Crystal & Space group & System & Functional & Result \\
\hline
copper (Cu) & Fm3̄m & atomic bromine adsorbed on the (111) surface, hcp-hollow Br, 3-fold coordinated by terrace Cu in the middle of a terrace 12.4 Å across, non-reconstructed (557) slab with close-packed A-type edges (square microfacets), 7.6 Å of step per Br atom & DFT (PBEsol) & height above the unrelaxed terrace 1.99 Å; shortest Br-Cu distance 2.48 Å \\
Al & Fm-3m & solute Cu on the (111) surface, unreconstructed, with the B step (close-packed, with a triangular microfacet), on the vicinal (332) surface with terraces 13.1 Å wide, one Cu per 8.5 Å of step, with Cu in place of a top-layer Al atom in the terrace's middle & DFT (PBEsol) & height above the unrelaxed terrace -0.30 Å; shortest Cu-Al distance 2.61 Å \\